r²SCANh predicts that Cr11Si24Te [F222] has an average volume per atom of 12.0 Å3/atom.
r2SCAN meta-GGA predicts that La11In8Ga12ZrO48 [F222] has a theoretical density of 6.38 g/cc, an energy above the lowest-energy combination of other phases of 27 meV atom⁻¹ and a cohesive energy of 5.66 eV atom⁻¹.